First-principles data

| formula | system | method | remark | ionization energy [eV] |
|---|---|---|---|---|
| Bi2Te3 (dibismuth tritelluride) | two-dimensional crystal, double layer, interlayer rotation 180°, Te–Te eclipsed across the interface | PBE+D3(BJ) | - | 5.11 |
| Bi2Se3 | sheet, two layers, turned 180°, Se over Bi | LDA | - | 5.70 |
| BiSbSeTe2 | sheet, two layers, turned 180°, Te over Se | PBE+D3(BJ) | doubtful | 5.41 |
| WSe2 (tungsten(IV) selenide) | two-dimensional crystal | PW91 | - | 5.04 |
| InS (indium(II) sulfide) | two-dimensional crystal | HSE06 | - | 6.95 |
| MoTe2 (molybdenum(IV) telluride) | two-dimensional crystal, bilayer, 0° twist, Te atop Te | LDA | - | 5.08 |
| CoBr2 (cobalt dibromide) | two-dimensional crystal, bilayer, 0° twist, Br atop Co | rev-vdW-DF2 | - | 6.05 |
| ordered In0.5Ga0.5S | two-dimensional crystal | rev-vdW-DF2 | doubtful | 6.73 |
| GeBi2Te4 | two-dimensional crystal, bilayer, 180° twist, Te above subsurface Te | PBE | doubtful | 4.64 |
| InTe (indium(II) telluride) | two-dimensional crystal, bilayer, 0° twist, Te atop Te | PBE+D3 | - | 5.19 |
| BiSnSbS4 | two-dimensional crystal | PBE | doubtful | 5.85 |
| Bi2S3 | sheet, two layers, turned 180°, S over S | r2SCAN+D4 | - | 6.58 |